DFT results

RPA@r2SCAN run on zinc blende germanium carbide (space group F-43m) finished: mixing enthalpy (reference states: Ge and C, both in space group Fd-3m) = 261.1 meV atom⁻¹
HSE06 run on GeC7 (space group P-43m) (remark: doubtful: it includes the strain energy of another functional's geometry) finished: mixing enthalpy (reference states: Ge and C, both in space group Fd-3m) = 735.4 meV atom⁻¹